orthorhombic CaTiO3(100)/orthorhombic CsS(101) interface
functional: r2SCAN+rVV10
work of separation: 0.681 J/m²
shortest distance across: 2.91 Å
interface dipole: 3.14 eV

R-3c AlF3(0001) on Fm-3m CdF2(111), fit 2
functional: r2SCAN+rVV10
work of separation: 1.25 J/m²
shortest distance across: 1.73 Å
interface dipole: 3.28 eV

tetragonal CuAlSe2(110)/tetragonal AlInP2(112) [zincblende (110)] interface, coincidence cell 2
functional: r2SCAN+rVV10
work of separation: 1.54 J/m²
shortest distance across: 2.22 Å
interface dipole: 0.207 eV

cubic MgIn2S4(100)/cubic MgSc2S4(100) interface
functional: r2SCAN+rVV10
work of separation: 2.25 J/m²
shortest distance across: 2.43 Å
interface dipole: -0.347 eV

Mo(110) bonded to C-terminated W2C(110)
functional: r2SCAN+rVV10
work of separation: 4.48 J/m²
work of adhesion (at most twice the metal's surface energy): 4.48 J/m²
contact angle: 70.8 degrees
spacing: 1.60 Å

R-3m KNdTe2(0001) on R-3m KErTe2(0001), fit 3
functional: r2SCAN+rVV10
work of separation: 1.06 J/m²
shortest distance across: 3.47 Å
interface dipole: -0.0231 eV

V(110) bonded to BeAl2O4(100)
functional: r2SCAN+rVV10
remark: this method failed a lab check: a work of adhesion's change between two substrates
work of separation: 2.21 J/m²
work of adhesion (at most twice the metal's surface energy): 2.21 J/m²
contact angle: 104 degrees

cubic SrS(100)/SiC(110) (F-43m) interface
functional: r2SCAN+rVV10
work of separation: 0.715 J/m²
shortest distance across: 2.37 Å
interface dipole: -2.23 eV